First-principles data

rhombohedral BaSrZnAl (R3m) by PBEsol → formation energy per atom -0.2 eV/atom
monoclinic ordered Ge0.75Si0.25(010) (P2_1/m), d_slab = 11.8 Å, hydrogen termination by PBEsol → γ (relative to bulk and molecular H2) 0.295 J m⁻²